At the r²SCAN shifted to the HSE06 gap level, Zn2GeSiN4 [I-42m] shows a direct absorption edge (α = 1 μm⁻¹) of 3.31 eV, a calculated absorption onset relative to the band gap of 0.09 eV, a direct absorption edge (α = 10 μm⁻¹) of 4.92 eV, an optical absorption coefficient for vertical transitions at a wavelength of 589 nm of 0.00 per μm and an ideal PCE at 0.5 μm absorber thickness (direct transitions only) of 2.0 %.